## cubic NbBaO$_{3}$
r2SCAN meta-GGA results
unit-cell parameter a: 4.100 angstrom
mass density: 6.705 g/cm3
average nearest-neighbor distance: 2.220 angstrom
minimum distance from Nb to its nearest neighbors: 2.050 angstrom
distance from niobium to the furthest atom in its first coordination sphere: 2.050 angstrom
experiment: a = 4.093 Å (perovskite, second of two samples, powder diffraction)